{"formula": "NiOsY2Si3Ge", "sg": "Pm, monoclinic", "xc": "PBEsol", "electronic DOS in a window of about ±0.4 eV centered on the Fermi energy [states/eV per atom]": 0.470, "mixing enthalpy with respect to Amm2 Y2OsNiGe4 and Amm2 Y2OsNiSi4 [meV per atom]": -27.07}